Crystal & Symmetry & System & Theory & Near-Fermi-level density of states (DOS, window half-width ≈ 0.2 eV) [states/eV per atom] \\
\hline
Pt2Pd7 & P-31m & (11-20) surface, 9.5 Å film & hybrid DFT (HSE06) & 1.065 \\
(10$\bar{1}$0)-oriented Hf$_{2}$ZnC surface & P6$_{3}$/mmc & film thickness 8.4 Å & DFT (r2SCAN) & 0.636 \\